{"formula": "Cs2BaCd2O4(010)", "sg": "C2/m", "case": "5.9 Å film", "xc": "SCAN+rVV10", "EA [eV]": 1.7}
{"formula": "Hf2S3Te", "sg": "C2/m", "case": "sheet, 2 layers", "xc": "r²SCAN", "EA [eV]": 4.9}
{"formula": "tetragonal YOCl", "sg": "P4/nmm", "case": "(100) surface, 9.7 Å film", "xc": "LDA", "EA [eV]": 2.0}
{"formula": "LaAuS2", "sg": "C2/m", "case": "(010) surface, 11.5 Å film", "xc": "HSE03", "EA [eV]": 3.3}
{"formula": "Mg2CdS2Se(100)", "sg": "Cmc21", "case": "6.2 Å film", "xc": "r²SCAN", "EA [eV]": 3.1}
{"formula": "Cu2SnS3", "case": "(010) surface slab, about 11 Å thick (on the ordered crystal's own axes)", "xc": "MS0", "EA [eV]": 4.6}
{"formula": "Sn2Zr3Se8(110)", "sg": "C2/m", "case": "13.3 Å film", "xc": "r²SCAN", "EA [eV]": 4.5}
{"formula": "La2Ti2O7(110)", "sg": "C2/m", "case": "17.3 Å film", "xc": "HSE06", "EA [eV]": 1.7}
{"formula": "Ba2AuSb", "case": "(110) surface slab, about 12 Å thick (on the ordered crystal's own axes), with Bi for the outermost Sb", "xc": "PBEsol+D3", "EA [eV]": 2.7}
{"formula": "Mg2Nb2O7", "sg": "C2/m", "case": "(110) surface, 15.5 Å film", "xc": "r2SCAN+SOC", "EA [eV]": 4.0}
{"formula": "Hf2SnSSe5", "sg": "Cm", "case": "free-standing 2D crystal, 1 layer", "xc": "HISS", "EA [eV]": 5.5}
{"formula": "GaB2P2Sb(11-20)", "sg": "P3m1", "case": "9.0 Å film", "xc": "PBEsol", "EA [eV]": 4.6}